Within PBE, a freestanding sheet of ordered In0.5Ga0.5S (remark: doubtful) is found to have a CBM depth below vacuum of 4.0 eV.
Within HSE03, a sheet of PbO is found to have a CBM depth below vacuum of 1.8 eV.
Within r2SCAN, a freestanding sheet of Bi2S3 (biaxial in-plane strain ε = +2%) is found to have a CBM depth below vacuum of 5.5 eV.
Within PBE+D2, a freestanding sheet of Al6Se5S (biaxial in-plane strain ε = +2%) is found to have a CBM depth below vacuum of 3.9 eV.
Within PBEsol, a freestanding sheet of Tl2O is found to have a CBM depth below vacuum of 4.1 eV.
Within PBEsol, a freestanding sheet of ordered W0.5Mo0.5S2 (uniaxial ΔL/L_0 = +3% along the in-plane direction orthogonal to a shortest lattice vector) is found to have a CBM depth below vacuum of 4.2 eV.
A freestanding sheet of MoO3 (biaxial in-plane strain ε = -1.2%) was studied in revTPSS, where its CBM depth below vacuum equals 6.6 eV.
Within HSEsol, a sheet of SnS2 (+1% biaxial strain in its plane) is found to have a CBM depth below vacuum of 5.1 eV.
A freestanding sheet of ZrPtS4 (uniaxial ΔL/L_0 = -1% along the in-plane direction orthogonal to a shortest lattice vector) was studied in LDA, where its CBM depth below vacuum equals 5.4 eV.
Within HSE06@PBE, a freestanding sheet of MoSe2 (biaxial in-plane strain ε = +0.5%) is found to have a CBM depth below vacuum of 3.6 eV.
Within PBEsol, a freestanding sheet of GeSb2SeTe3 (uniaxial ΔL/L_0 = +2.4% along the in-plane direction orthogonal to a shortest lattice vector) (remark: doubtful) is found to have a CBM depth below vacuum of 5.2 eV.
A freestanding sheet of BiInSe3 (biaxial in-plane strain ε = -1.6%) was studied in PBE (remark: doubtful), where its CBM depth below vacuum equals 4.9 eV.